the reaction SiHI3* → SiI3* + H* on Si-terminated Mo5Si3(110) | harmonic transition-state theory on RPBE//rev-vdW-DF2 (remark: it probably has a faster way to split; DFT didn't follow the whole path; the reactant is unbound in this method, so this means little) | log10 k_fwd (s⁻¹) at 200 °C 8.2 | log10 k_fwd (s⁻¹) at 300 °C 9.0 | log10 k_fwd (s⁻¹) at 400 °C 9.5